## huebnerite MnWO4
r2SCAN+rVV10 results
net magnetic moment: 0.83 μB/atom

## MnSe [R-3m]
SCAN results
net magnetic moment: 0.00 μB/atom

## ScAu2FeO4 [P-3m1]
DFT-PBE results
remark: not the ground state
net magnetic moment: 0.61 μB/atom

## Zr2VSe6, 2D sheet
DFT-HSE06 results
net magnetic moment: 0.16 μB/atom